Computed values

With r²SCAN, we obtain for Ni3Pd3Ga2 in Pmmm (remark: without LO-TO splitting) a highest optical phonon frequency at Γ of 253 1/cm.
Calculations on NbTiCr2N4 in P2/m (spins up-up-down) with PBEsol yield a magnetic moment per atom of 0.15 μB per atom.
Calculations on AlPd3 in P6_3/mmc with HSE06 yield a min. optical phonon freq. at Γ (imag. as negative) of -87.27 1/cm.
Calculations on SnReTeS2Se in Cm (+3% biaxial strain in the (010) plane) with r²SCAN yield a lattice parameter a of 12.86 Å, a b-axis lattice constant of 7.009 Å, a cell parameter along the c axis of 9.409 Å, a volumetric mass density of 6.096 g/cm^3, an avg. NN distance rNN of 2.489 Å and a min. S–1NN distance of 2.334 Å.
Calculations on Ca2AlCrF10 in P-1 (at 3 GPa) with AM05 yield a computed bandgap of 1.63 eV.
With HSE06, we obtain for ZnCd2PbSe4 in P1 (Cm order with 54% unlike pairs) an energy difference ΔE with respect to the Cm arrangement having 46% dissimilar-atom pairs of -4.053 meV atom⁻¹.
With PBEsol, we obtain for PtCoRh6 in Cmmm a magnetic moment per atom of 0.32 μB per atom.
Calculations on AlNaS2 in R-3m with r²SCAN yield a me* of 0.28 m0.
Calculations on Na2ScH5 in P4/mmm with SCAN yield a formation enthalpy of -0.21 eV atom⁻¹.
Calculations on ordered RePtSe2.5Te1.5 in P3m1 with rVV10 yield a DOS within ~0.4 eV of EF of 0.603 states/eV per atom and a spin polarisation near the Fermi level of 13.08 %.
With HSE06+D3, we obtain for 2H-WS2 in P63/mmc (+3.6% shear strain between [1-100] and [0001]) an avg. NN distance rNN of 2.390 Å, a min. W–1NN distance of 2.390 Å and a longest center-to-vertex distance in the W coordination polyhedron of 2.392 Å.
Calculations on Cu3Fe in I4/mmm (on the lattice of FeIr3) with LDA yield a magnetic moment per atom of 0.73 μB per atom.
With PBEsol, we obtain for FeB2 in P6/mmm a magnetic moment per atom of 0.21 μB per atom.
With r²SCAN, we obtain for ordered Hf2TiSi0.5Ge1.5 in Amm2 (+2.4% uniaxial strain along [100], other dimensions held) an avg. NN distance rNN of 2.639 Å, a min. Ge–1NN distance of 2.529 Å and a longest center-to-vertex distance in the Ge coordination polyhedron of 2.871 Å.
Calculations on Ni2AgCu5 in C2/m with PBEsol yield a magnetic moment per atom of 0.02 μB per atom.
Calculations on Pd4Ni3La2 in Fmmm with PBEsol yield an average volume per atom of 16.5 Å3/atom.
Calculations on BiAuBa in P6_3/mmc with PBEsol yield a formation enthalpy of -0.81 eV atom⁻¹.
With HSE06, we obtain for Cs2TlAlCl6 in Fm-3m (on the lattice of Cs2TlRhCl6) a computed direct gap Eg,dir of 5.202 eV, a G_Hill of 8.61 GPa, an isotropic Young's modulus in the Voigt–Reuss–Hill (VRH) scheme of 22.94 GPa, an elastic stiffness coefficient c11 of 46.24 GPa, an elastic stiffness coefficient c12 of 10.86 GPa and an elastic stiffness coefficient c44 of 5.08 GPa.
With PET-MAD-S 1.6 (machine-learned potential), we obtain for Ag2CaGeS4 in I-42m an average volume per atom of 21.7 Å3/atom.
Calculations on AlVO3 in P6_3/mmc (spins up-up-down-down) with HSE06 (remark: doubtful) yield a computed bandgap of 2.97 eV.
Calculations on ordered Hg0.375Zn0.625S0.625Se0.375 in P3m1 (-1% biaxial strain in the (0001) plane) with HSE06 yield a computed bandgap of 0.63 eV.
Calculations on MnCdS2 in Cm (+0.5% biaxial strain in the (100) plane) with LDA yield a max. atomic spin moment ms of 4.268 Bohr magnetons.
With PET-OMat-S (machine-learned potential), we obtain for GaIn6As6Sb in R3m (+2.4% biaxial strain in the (0001) plane) a total energy per atom referenced to zero strain of 10.03 meV atom⁻¹ and a half-trace of the in-plane stress tensor (compression negative) of 2.156 GPa.
Calculations on Sn2Ag2Ca3As4 in P-3m1 with vdW-DF3-opt2 yield a DOS within ~0.4 eV of EF of 0.151 states/eV per atom.